Calculated properties

Compound & Symmetry & System & Functional & Result \\
\hline
monoclinic Zr$_{5}$Al$_{2}$C$_{3}$ & C2/m, no. 12 & $\mathrm{Ti_{Zr}}$ (site 3 of 3), on 1 of 15 sublattice sites & PBEsol & unit cell dimension a 5.692 angstrom; unit-cell parameter b 3.286 angstrom; c 17.18 angstrom; average bond length at the dopant site (3 nearest neighbors) 2.156 angstrom; change in cell volume per atom -1.353 % \\
tetragonal In$_{5}$AlP$_{6}$ & P$\bar{4}$m2, no. 115 & - & PBEsol & unit cell dimension a 4.110 angstrom; c 17.40 angstrom \\